Computed values

At the HSE06 level, a C vacancy near the interface of nitrided SiO2 on the polar faces of 4H-SiC (3.8 Å into 4H-SiC from interface 1, Si face (0001) of 4H-SiC against nitrided SiO2) (remark: one site in one model; this method missed its lab check) shows a thermodynamic charge-state transition energy (+2/+1) measured from the valence band top of 4H-SiC of 1.45 eV, a thermodynamic charge-state transition energy (+1/0) measured from the valence band top of 4H-SiC of 1.58 eV and a thermodynamic charge-state transition energy (0/-2) measured from the valence band top of 4H-SiC of 2.58 eV.